When Sn2TeSe (R3m) is calculated with r2SCAN+rVV10, the Pugh's ductility index (B/G) is 2.17, the speed of longitudinal sound waves is 2.60 km s⁻¹, the transverse sound velocity is 1.39 km s⁻¹, the average sound velocity is 1.55 km s⁻¹, the Debye temperature TD is 147 K and the minimum lattice thermal conductivity is 0.30 W/(m K).

We ran r²SCAN on tetragonal In6Pd4Y (I-42m, tetragonal) and found that its main component Vzz of the EFG tensor at Y is 6.61 ×10²¹ V/m², its quadrupole asymmetry parameter for yttrium is 0.00, its main component Vzz of the EFG tensor at Pd is -4.14 ×10²¹ V/m², its quadrupole asymmetry parameter for palladium is 0.97, its magnitude of the Pd quadrupole coupling constant is 66.1 MHz and its highest pure quadrupole resonance frequency of palladium is 17.6 MHz.

When orthorhombic Ag11Sb3 (Amm2, orthorhombic) is calculated with r²SCAN, the plasma energy ħω_p is 3.37 eV, the square root of the mean-square Fermi velocity is 6.78 ×10⁵ m/s, the product of electrical resistivity ρ and carrier mean free path λ is 32.0 ×10⁻¹⁶ Ω m², the lowest plasma frequency ωp is 2.33 eV, the largest intraband plasma frequency is 4.42 eV and the ρ × λ (best axis) is 20.9 ×10⁻¹⁶ Ω m².

We ran r2SCAN+rVV10 shifted to the HSE06 gap on triclinic C8H8N2O2S4Zn (P-1, triclinic) and found that its long-wavelength limit of the optical refractive index n∞ is 1.91, its optical dielectric constant is 3.66, its RI at 589 nm is 1.98, its optical anisotropy Δn in the long-wavelength limit is 0.236, its birefringence value (Δn) at λ = 589 nm is 0.258 and its Abbe number (νd) is 17.

We ran r²SCAN on cubic AuHf3C (Pm-3m, cubic) and found that its DOS(EF) is 0.34 per eV per atom.

We ran r²SCAN on orthorhombic Zn8Au2Pd (Imm2, orthorhombic) and found that its formation energy from the elements is -0.20 eV/atom.

When CrNi14Zn (P4/mmm) is calculated with r²SCAN, the DOS(EF) is 0.97 per eV per atom.

When triclinic Mg2CdO6S (P-1, triclinic) is calculated with r²SCAN, the mean Bader charge on magnesium atoms is 1.77 e, the mean Bader charge on cadmium atoms is 1.28 e, the mean Bader charge on sulfur atoms is 4.11 e and the mean Bader charge on oxygen atoms is -1.49 e.

We ran r2SCAN+rVV10 shifted to the HSE06 gap on rhombohedral CeLa3K4S8 (R-3m, rhombohedral) and found that its ordinary refractive index at 589 nm is 2.07 and its refractive index at 589 nm for light polarized along c is 1.97.

We ran r²SCAN on cubic RhMnCrSi (F-43m, cubic) and found that its plasma energy ħω_p is 1.28 eV, its square root of the mean-square Fermi velocity is 1.37 ×10⁵ m/s, its product of electrical resistivity ρ and carrier mean free path λ is 52.0 ×10⁻¹⁶ Ω m² and its spin polarisation of the current is 97 %.

When monoclinic Au4PdSc (C2/m, monoclinic) is calculated with r²SCAN, the real permittivity ε′ at 633 nm is 0.10 and the ε″(633 nm) is 16.

We ran r2SCAN + spin-orbit coupling on rhombohedral CaSrNa2Cl6 (R3, rhombohedral) and found that its valence-band spin splitting Δv is 0.00 meV and its energy separation of the spin-split conduction bands is 0.00 meV.